When NiAs-type SnIr (P6_3/mmc, #194) (+1.5% biaxial strain in the (11-20) plane, other dimensions held) is calculated with MACE-MPA-0 (machine-learned potential), the minimum optical phonon frequency ω_min at the Γ point (imaginary modes negative) is 85.15 cm^-1.